Calculated properties

*SiHCl3 → *SiHCl2 + *Cl over Mo(321) / harmonic transition-state theory on optB88-vdW//rev-vdW-DF2 (remark: the same calculation in rev-vdW-DF2 missed its lab check on barriers; it probably has a faster way to split; the saddle is mainly another motion than the bond's breaking; further bonds break past the saddle) / log₁₀ of the forward rate constant k_f (s⁻¹) at 200 °C: 10.3 / log₁₀ of the forward rate constant k_f (s⁻¹) at 300 °C: 10.7 / log₁₀ of the forward rate constant k_f (s⁻¹) at 400 °C: 10.9 / log10 of the reverse rate coefficient in s⁻¹ per surface site at 300 °C, for unit coverages of the reacting species: -18.9 / log10 of the reaction probability per gas-surface collision at 300 °C: 0.0
the reaction cyclo[CH2CH2CH2CH2CH2CH2]* → cyclo[CH2CH2CH2CH2CH2CH]* + H* on Si-terminated tetragonal WSi2(112) / harmonic transition-state theory on optB88-vdW//rev-vdW-DF2 (remark: the same calculation in rev-vdW-DF2 missed its lab check on barriers) / log₁₀ of the forward rate constant k_f (s⁻¹) at 200 °C: -1.4 / log₁₀ of the forward rate constant k_f (s⁻¹) at 300 °C: 1.0 / log₁₀ of the forward rate constant k_f (s⁻¹) at 400 °C: 2.6 / log10 of the reverse rate coefficient in s⁻¹ per surface site at 300 °C, for unit coverages of the reacting species: -6.1 / log10 of the reaction probability per gas-surface collision at 300 °C: -9.7
CH2C(O)CHC(CH2)O* → CH2C(O)CHC(CH)O* + H* on Rh(111) precovered with 3.0 I/nm², surface cell area 1.01 nm² / harmonic transition-state theory on r²SCAN+rVV10//rev-vdW-DF2 (remark: the same calculation in rev-vdW-DF2 missed its lab check on clean surfaces' barriers; the slab's lower magnetic state isn't used) / log₁₀ of the forward rate constant k_f (s⁻¹) at 200 °C: 2.4 / log₁₀ of the forward rate constant k_f (s⁻¹) at 300 °C: 4.4 / log₁₀ of the forward rate constant k_f (s⁻¹) at 400 °C: 5.8 / log10 of the reverse rate coefficient in s⁻¹ per surface site at 300 °C, for unit coverages of the reacting species: 6.8
the reaction SiHI3* → SiI3* + H* on Si-terminated tetragonal MoSi2(112) / harmonic transition-state theory on optB88-vdW//rev-vdW-DF2 (remark: the same calculation in rev-vdW-DF2 missed its lab check on barriers; a pose with a barely broken bond is lower; further bonds break past the saddle) / log₁₀ of the forward rate constant k_f (s⁻¹) at 200 °C: 11.1 / log₁₀ of the forward rate constant k_f (s⁻¹) at 300 °C: 11.4 / log₁₀ of the forward rate constant k_f (s⁻¹) at 400 °C: 11.7
*CH3CH(CH3)O → *CH3C(CH3)O + *H over Ni(111) / harmonic transition-state theory on r²SCAN+rVV10//rev-vdW-DF2 (remark: the same calculation in rev-vdW-DF2 missed its lab check on barriers) / log₁₀ of the forward rate constant k_f (s⁻¹) at 200 °C: 4.6 / log₁₀ of the forward rate constant k_f (s⁻¹) at 300 °C: 6.1 / log₁₀ of the forward rate constant k_f (s⁻¹) at 400 °C: 7.2 / log10 of the reverse rate coefficient in s⁻¹ per surface site at 300 °C, for unit coverages of the reacting species: 8.4
CH3NH2* dissociation to CH2NH2* + H* over Si-terminated TiSi(210) (lattice constants b < c < a) / harmonic transition-state theory on RPBE//rev-vdW-DF2 / log₁₀ of the forward rate constant k_f (s⁻¹) at 200 °C: -1.4 / log₁₀ of the forward rate constant k_f (s⁻¹) at 300 °C: 0.9 / log₁₀ of the forward rate constant k_f (s⁻¹) at 400 °C: 2.6 / log10 of the reverse rate coefficient in s⁻¹ per surface site at 300 °C, for unit coverages of the reacting species: 9.2 / log10 of the reaction probability per gas-surface collision at 300 °C: -9.3
H-elimination step SiHOCH(CH2N(CH3)2)(CH3)(ad) → SiOCH(CH2N(CH3)2)(CH3)(ad) + H(ad) on Cu(111) / harmonic transition-state theory on rev-vdW-DF2 (remark: this method missed its lab check on barriers; a lower path, on which other bonds change too, may exist) / log₁₀ of the forward rate constant k_f (s⁻¹) at 200 °C: 7.7 / log₁₀ of the forward rate constant k_f (s⁻¹) at 300 °C: 8.7 / log₁₀ of the forward rate constant k_f (s⁻¹) at 400 °C: 9.3 / log10 of the reverse rate coefficient in s⁻¹ per surface site at 300 °C, for unit coverages of the reacting species: 10.1
the reaction SiCl2I* → SiClI* + Cl* on Si-terminated MnP-type RhSi(011) (axes b < a < c) / harmonic transition-state theory on r²SCAN+rVV10//rev-vdW-DF2 (remark: the same calculation in rev-vdW-DF2 missed its lab check on barriers; the saddle has no imaginary mode on a rigid slab) / log₁₀ of the forward rate constant k_f (s⁻¹) at 200 °C: 11.8 / log₁₀ of the forward rate constant k_f (s⁻¹) at 300 °C: 11.9 / log₁₀ of the forward rate constant k_f (s⁻¹) at 400 °C: 12.0 / log10 of the reverse rate coefficient in s⁻¹ per surface site at 300 °C, for unit coverages of the reacting species: 5.8